AgAu2InSb2 (space group P-4m2) by r²SCAN-L → formation energy per atom -0.02 eV per atom
SrPtSn (space group P4/nmm) by HSE → formation energy per atom -0.80 eV per atom
Rb2HfI6 (space group R-3) by evGW0@r²SCAN → theoretical E_g 4.40 eV
Ca2VAsO7 (space group Cm) by HSE → theoretical minimum direct energy gap 5.394 eV
TiWRu2 (space group Cmcm) by HISS → near-Fermi-level density of states (DOS, window half-width ≈ 0.2 eV) 0.554 states/eV per atom
Sn2GeC9 (space group P3m1) by GGA-PBEsol (remark: without LO-TO splitting) → highest phonon wavenumber at q = 0 (without LO–TO splitting) 1143 cm^-1
GdSbO4 (space group P2/c) by optB86b-vdW+U → largest single-site spin moment (m_max) 6.841 μB
LaCuZnGa2 (space group I-4m2) by vdW-DF-cx → near-Fermi-level density of states (DOS, window half-width ≈ 0.2 eV) 0.391 states/eV per atom
CdMgSTe (space group Pmm2), -0.75% biaxial strain in the (100) plane by HSE → theoretical E_g 1.87 eV
BaIr2Sb2 (space group I4/mmm) by PBEsol+SOC → near-Fermi-level density of states (DOS, window half-width ≈ 0.2 eV) 0.555 states/eV per atom
chalcopyrite magnesium silicon nitride (space group I-42d) by PET-MAD-S 1.6 (machine-learned potential) → average volume per atom 10.6 A^3/atom
Y3TiB8 (space group P6/mmm) by r²SCAN → c33 352.4 GPa, c44 174.0 GPa, frequency of the highest optical mode at Γ in the computed cell 798.2 cm^-1, energy of mixing ΔE_mix (reference states: YB2 and TiB2, both in space group P6/mmm) 71.71 meV per atom, polycrystalline Poisson's ratio ν (Hill average) 0.148, polycrystalline longitudinal sound velocity 9.059 km s⁻¹